DFT results

1. the reactant complex of the gas-phase abstraction Cu(iPr-amd) + Cl → Cu(CH3CH(CH3)NC(CH3)NC(CH3)CH3) + HCl, doublet; iPr-amd: N,N'-diisopropylacetamidinate: r2SCAN-D4//ωB97X-D3(BJ) (remark: not checked against measurements) enthalpy at 298 K relative to the separated reactants -379.7 kJ/mol
2. a-In–Ga–Zn–O with cation ratio In:Ga:Zn = 5:1:6, O vacancy (charge +1): HSE06 on r2SCAN geometries (remark: not checked against measurements; a learned potential made the glass; such forms are almost never the stable ones; most sites may ionize in a larger cell) standard deviation of the whole ESR pattern from In, Ga and H hyperfine splittings (mean over 19 sites) 195.2 mT, standard deviation of the whole ESR pattern from In, Ga and H hyperfine splittings (lowest of 19 sites) 16.1 mT, standard deviation of the whole ESR pattern from In, Ga and H hyperfine splittings (highest of 19 sites) 489.1 mT, scatter (1σ) of the standard deviation of the whole ESR pattern from In, Ga and H hyperfine splittings (over 19 sites) 145.9 mT